| formula | case | theory | remark | result |
|---|---|---|---|---|
| tungsten ditelluride (WTe2) | two-dimensional crystal, parallel bilayer, Te-on-W stacking | SCAN | doubtful | valence band maximum below the vacuum level 4.78 eV |
| platinum diselenide (PtSe2) | two-dimensional crystal, two monolayers in the same orientation, selenium above selenium | r²SCAN+rVV10 | - | interlayer binding energy of the bilayer 0.177 J m-2 |